DFT results

We ran DFT (PBE) on As on the Ge site (AsGe) (next to 2 Ge and 2 Sn) in SnGe₅ [Imm2] (biaxially strained by +1.6% in the (100) plane ({110} in cubic notation), 10% replaced by arsenic) and found that its near-Fermi-level density of states (DOS, window half-width ≈ 0.4 eV) is 0.245 states/eV per atom.
When Sn on the In site (SnIn) in InZr₂C MAX phase (1/8 substitution) is calculated with DFT (PBEsol), the near-Fermi-level density of states (DOS, window half-width ≈ 0.4 eV) is 0.310 states/eV per atom.
When W on the Ta site (WTa) (site 1 of 3) in Ta₅Zr₂C₇ [P1̄] (1/10 substitution) is calculated with r2SCAN meta-GGA, the near-Fermi-level density of states (DOS, window half-width ≈ 0.4 eV) is 0.289 states/eV per atom.
We ran DFT (PBE) on a neutral interstitial H atom (Hᵢ) in Sn₈AuPd [C2] (30-atom simulation cell) and found that its near-Fermi-level density of states (DOS, window half-width ≈ 0.4 eV) is 0.406 states/eV per atom.
We ran PBEsol+D3(BJ) on La substituting for Sr in SrAg2 [Imma] (25% La) and found that its near-Fermi-level density of states (DOS, window half-width ≈ 0.4 eV) is 0.510 states/eV per atom.
We ran r2SCAN meta-GGA on the neutral vacancy (VBe) in Be [P6₃/mmc] (72-atom simulation cell) and found that its near-Fermi-level density of states (DOS, window half-width ≈ 0.4 eV) is 0.087 states/eV per atom.
When a two-dimensional (2D) nanosheet of NiTa₂Se₅ is calculated with DFT (PBE), the near-Fermi-level density of states (DOS, window half-width ≈ 0.4 eV) is 0.262 states/eV per atom.
We ran DFT-LDA on Ti₃HfN₄ [Cmmm] and found that its near-Fermi-level density of states (DOS, window half-width ≈ 0.4 eV) is 0.415 states/eV per atom.
When W₃Nb₂ [I4/mmm] is calculated with LAK, the near-Fermi-level density of states (DOS, window half-width ≈ 0.4 eV) is 0.530 states/eV per atom.
When InGaSbBi [R3m] is calculated with r2SCAN meta-GGA, the near-Fermi-level density of states (DOS, window half-width ≈ 0.4 eV) is 0.085 states/eV per atom.
When Ta on the Nb site (TaNb) in NbYSi₄ [C2] (1/5 substitution) is calculated with DFT (PBEsol) (remark: doubtful: the average over energy may be far from the value at the Fermi level itself, and can even change the other way), the near-Fermi-level density of states (DOS, window half-width ≈ 0.4 eV) is 0.278 states/eV per atom.
When θ-TaN [P-6m2] is calculated with MS2, the near-Fermi-level density of states (DOS, window half-width ≈ 0.4 eV) is 0.044 states/eV per atom.
When NbWS₂Se₂ [P3m1] is calculated with r2SCAN meta-GGA (remark: doubtful), the near-Fermi-level density of states (DOS, window half-width ≈ 0.4 eV) is 0.370 states/eV per atom.
We ran DFT-LDA on S on the N site (SN) (site 1 of 6) in Nb₂TaHf₃N₆ [P3m1] (5.56% S-doped) and found that its near-Fermi-level density of states (DOS, window half-width ≈ 0.4 eV) is 0.311 states/eV per atom.
When a neutral Ge interstitial in Si5C3Ge2 [Cm] (30-atom cell) is calculated with DFT (PBEsol) (remark: doubtful: the average over energy may be far from the value at the Fermi level itself, and can even change the other way), the near-Fermi-level density of states (DOS, window half-width ≈ 0.4 eV) is 0.169 states/eV per atom.
When In substituting for Sn in ZrTi2SnTe8 [P2/m] (1 in 4) is calculated with PBE+D3(BJ), the near-Fermi-level density of states (DOS, window half-width ≈ 0.4 eV) is 0.512 states/eV per atom.
When In on the Al site (InAl) (10-fold site) in Al₄CuRu [R3̄m] (1/16 substitution) is calculated with DFT (PBEsol), the near-Fermi-level density of states (DOS, window half-width ≈ 0.4 eV) is 0.396 states/eV per atom.
We ran rVV10 on Zr on the Nb site (Zr_Nb) in NbTaVC₃ [P3m1] (1/4 substitution) (remark: doubtful: the cells may differ in a second way, such as a distortion that only some of them made, so their differences needn't come from the stated change) and found that its near-Fermi-level density of states (DOS, window half-width ≈ 0.4 eV) is 0.375 states/eV per atom.
When Cs2TeSeO8 [I-4m2] is calculated with DFT (PBE), the near-Fermi-level density of states (DOS, window half-width ≈ 0.4 eV) is 0.807 states/eV per atom.
We ran DFT (PBEsol) on S substituting for C in HfZr2CN2 [P-3m1] (1 in 4) and found that its near-Fermi-level density of states (DOS, window half-width ≈ 0.4 eV) is 0.295 states/eV per atom.
When Zn₂MnMg₃O₆ [P3m1] is calculated with DFT (PBEsol) (remark: not the ground state), the near-Fermi-level density of states (DOS, window half-width ≈ 0.4 eV) is 0.044 states/eV per atom, the spin polarization near the Fermi level is 61.33 % and the maximum atom-resolved spin moment is 3.813 Bohr magnetons.
When Nb₂Ti₂ZrHfN₆ [C2] is calculated with DFT (PBEsol), the near-Fermi-level density of states (DOS, window half-width ≈ 0.4 eV) is 0.392 states/eV per atom and the mixing enthalpy with respect to Imm2 ZrTiNbN₃ and Imm2 HfTiNbN₃ is 0.099 meV/atom.
We ran revTPSS on Cl substituting for S in Zr2CS MAX phase [P63/mmc] (1 in 8) and found that its near-Fermi-level density of states (DOS, window half-width ≈ 0.4 eV) is 0.268 states/eV per atom.
When Hf₄CN₃ [C2/m] is calculated with AM05, the near-Fermi-level density of states (DOS, window half-width ≈ 0.4 eV) is 0.261 states/eV per atom.